crystal  symmetry  case  functional  remark  result  measured
Mg2Y3Sc  -  (101) film, about 14 Å thick ({301} on the underlying tetragonal axes)  BEEF-vdW  -  average DOS within approximately ±0.2 eV of the Fermi level 1.521 states/eV per atom  -
PdZrMoSe6  Cm  -  r²SCAN+D3(BJ)  -  V/N 21.9 Å³/atom  -
cubic Rh2ZnGe (110) surface  Fm-3m  6.3 Å film  optB88-vdW  -  average DOS within approximately ±0.2 eV of the Fermi level 0.544 states/eV per atom  -
tetragonal Ag12Ga3Sn  P4/mmm  Ag(Ga)^{0} center (site 1 of 2), 32-atom cell, from the pure elements  PET-OMat-S (machine-learned potential)  -  formation energy -0.06 eV  -
monoclinic La2RhAl4Ge2  C2/m  H(i)^{0} center, 36-atom cell  r2SCAN  -  average DOS within approximately ±0.4 eV of the Fermi level 0.371 states/eV per atom  -
YIr4Ga6  I-42m  (001) surface, 4.6 Å film  r2SCAN  -  E_surf 1.73 J/m²  -
hexagonal ScIr3B2  P6/mmm  Mg(Sc) center, 11.1% Mg  r2SCAN  doubtful: the cells may differ in a second way, such as a distortion that only some of them made, so their differences needn't come from the stated change  average DOS within approximately ±0.4 eV of the Fermi level 0.300 states/eV per atom  -
CaMgZn2Al  I-4m2  neutral Mg interstitial, 25-atom cell  HISS  -  average DOS within approximately ±0.4 eV of the Fermi level 0.348 states/eV per atom  -
willemite-type zinc germanate  -  -  HSE06  -  computed E_gap 4.07 eV  band gap 4.68 eV
monoclinic SrCa3Zn  Cm  -  r2SCAN  -  unit cell dimension a 13.59 Å; lattice constant b 4.213 Å; cell parameter along the c axis 14.61 Å  -
CoAu2Zn5  -  film with its surfaces parallel to the (100) planes, about 8 Å thick (on the ordered crystal's own axes)  HSE06  -  average DOS within approximately ±0.2 eV of the Fermi level 0.245 states/eV per atom  -
MnPd4Cu4  -  (110) film, about 11 Å thick (on the ordered crystal's own axes)  PBEsol  -  unit cell dimension a 3.801 Å; lattice constant b 11.11 Å; ⟨dNN⟩ 2.534 Å; thickness between the outermost atoms 9.126 Å  -
monoclinic La5Y3Bi4As2Te2  Cm  -  MACE-MPA-0 (machine-learned potential)  -  isotropic aggregate VS 2.085 km s⁻¹; Debye temperature from elastic wave velocities 216.2 K  -
hexagonal Fe3Ni13  P-6m2  Au(Ni) center (next to 12 Ni), 1 in 39  optB88-vdW  -  average DOS within approximately ±0.4 eV of the Fermi level 1.048 states/eV per atom; spin polarization P close to the Fermi level -54.39 %; total magnetization of the cell 46.51 μB; maximum spin magnetic moment on a single atom 2.773 μB  -
Ag2Cu3  -  film with its surfaces parallel to the (101) planes, about 8 Å thick, with In for the outermost Ag  PBEsol  -  ⟨dNN⟩ 2.516 Å; thickness between the outermost atoms 7.181 Å; nearest-neighbour separation between a substitutional atom and the host film 2.754 Å  -
monoclinic Hf2TiTe6  C2/m  nanosheet, 1 layer  optB88-vdW  doubtful: it includes the strain energy of another functional's geometry  formation energy -0.71 eV/atom  -
orthorhombic CaNiSi2 (001) surface  Cmcm  7.8 Å film  mBEEF  -  average DOS within approximately ±0.2 eV of the Fermi level 0.476 states/eV per atom  -
orthorhombic Nb13W3  Amm2  V(Nb)^{0} center (site 6 of 7), 32-atom cell, Nb-rich  PET-OMAD-S (machine-learned potential)  -  formation energy 2.95 eV  -
Hf6C3N2O  P-1  neutral N vacancy, 36-atom cell, from the pure elements  BEEF-vdW  doubtful: it includes the strain energy of another functional's geometry  formation energy 3.17 eV  -
monoclinic NbW3S3Se5  Pm  N(S) center (site 2 of 3), 1 in 6  HSE06  -  average DOS within approximately ±0.4 eV of the Fermi level 0.212 states/eV per atom  -
Mg2Cd3Te5  C2  (100) surface, 15.3 Å film  PBEsol  -  ionization potential 5.26 eV  -
WMn2  Fd-3m  Fe substituting for Mn, 1 in 16  PBEsol  -  ΔE_sub 0.02 eV  -
rhombohedral Te2Se  R3m  P(Se) center, 1 in 16  r²SCAN+D3(BJ)  -  unit cell dimension a 4.051 Å; cell parameter along the c axis 19.48 Å; mean distance between the dopant and its 3 nearest neighbours 2.644 Å; per-atom volume change ΔV/V0 -1.060 %  -
Mo4Cr3  I4/mmm  (100) surface, 7.5 Å film  HSE06  -  work function φ 3.82 eV  -